Calculated properties

In4AlP5 (I-4m2), (100) surface, 4.1 Å film by r2SCAN → ionisation energy 5.64 eV